Computed values

We ran HSE06 on Pd_{Hf} in monoclinic HfO2 (charge -1, spin 1/2, about C1 symmetry, nucleus: O with 1 Pd at 1.97 Å and 2 Hf at 2.05 to 2.07 Å, 1.97 Å from the atom with the most spin) and found that its ¹⁷O isotropic hyperfine coupling constant is -9.51 MHz, its ¹⁷O anisotropic hfi parameter (A∥ − a)/2 is -3.32 MHz, its ¹⁷O CQ is -6.64 MHz, its asymmetry parameter η is 0.42, its N↑ − N↓ in the atom's Voronoi cell is 0.015 electrons and its s-orbital spin population in the atom's PAW sphere is 0.001 electrons.
When the (Si_{Al} + N_{O}) complex in alpha-Al2O3 (charge +1, spin 1/2, about C1 symmetry, nucleus: O with 1 Si at 1.77 Å and 3 Al at 1.91 to 2.09 Å, 2.7 Å from the atom with the most spin) is calculated with DD-PBE0 on HSE06 geometries, the ¹⁷O isotropic hyperfine coupling constant is -4.26 MHz, the ¹⁷O anisotropic hfi parameter (A∥ − a)/2 is -3.01 MHz, the ¹⁷O CQ is -3.89 MHz and the N↑ − N↓ in the atom's Voronoi cell is 0.015 electrons.
When Pt on Zr's site in monoclinic ZrO2 (P21/c) (charge +2, spin 1, about C1 symmetry, nucleus: O with 1 Pt at 1.96 Å and 2 Zr at 2.36 to 2.42 Å, with the most spin) is calculated with DD-PBE0 on HSE06 geometries (remark: a lower, rearranged state exists), the ¹⁷O isotropic hyperfine coupling constant is -24.6 MHz, the ¹⁷O anisotropic hfi parameter (A∥ − a)/2 is -55.2 MHz, the ¹⁷O CQ is 11.1 MHz and the N↑ − N↓ in the atom's Voronoi cell is 0.728 electrons.
When La on Zr's site next to Ta on Hf's site in HfZrO4 (Pc) (polar orthorhombic phase, Hf and Zr in alternate (001) planes, charge -1, spin 1/2, about C1 symmetry, nucleus: O with 1 Ta at 2.05 Å, 1 Zr at 2.15 Å and 1 Hf at 2.17 Å, 2.05 Å from the atom with the most spin) is calculated with DD-PBE0 on HSE06 geometries, the ¹⁷O isotropic hyperfine coupling constant is 3.73 MHz, the ¹⁷O anisotropic hfi parameter (A∥ − a)/2 is -3.60 MHz, the ¹⁷O CQ is 2.56 MHz and the N↑ − N↓ in the atom's Voronoi cell is 0.039 electrons.